Calculated properties

Task: estimate the r2SCAN+rVV10//rev-vdW-DF2 result for the surface reaction SiHF_ads → SiH_ads + F_ads on single-crystal Ir(100) (remark: not checked against measurements).
Answer: reaction energy (each species adsorbed separately) -0.01 eV

Q: What does rev-vdW-DF2 give for the reaction AlH(acac)* → AlH* + acac* on Al/Cu-terminated θ-CuAl2(101) (acac: acetylacetonate) (remark: this method puts whole depositions too far uphill)?
A: The reaction energy (each species adsorbed separately) is 0.79 eV.